As₂MnSc₆ [P6̄2m, #189]
functional: PET-OMat-S (machine-learned potential)
compression modulus: 71 GPa

B₄LaNb [P6/mmm, #191]
functional: PET-OMat-S (machine-learned potential)
compression modulus: 212 GPa

AsF₅Fr₂O [I4mm, #107]
functional: PET-MAD-S 1.6 (machine-learned potential)
compression modulus: 23 GPa

GaMg₂N₄Sb [Pmn2₁, #31]
functional: PET-MAD-S 1.6 (machine-learned potential)
compression modulus: 136 GPa